First-principles data

At the TASK on r2SCAN geometries level, MgZnO2 (Pmc21) with W replacing 6.25% of the Zn atoms, i.e. 1.3×10²¹ W atoms per cm³ (ordered alloy, periodic array of neutral dopants, at the undoped r2SCAN lattice, site symmetry 1, no spin-orbit coupling) (remark: not checked against measurements; another form is close in energy, and other methods may prefer it) shows a calculated mean energy of the second-lowest majority-spin W d gap level relative to the VBM of 2.54 eV, a calculated bottom of the second-lowest majority-spin W d level in the gap (above the valence band edge) of 2.53 eV, a calculated top of the second-lowest majority-spin W d level in the gap (above the valence band edge) of 2.56 eV, a filling of the second-lowest in-gap W d level (majority spin) of 100 % and a share on W of the second-lowest majority-spin W d level in the gap of 67 %.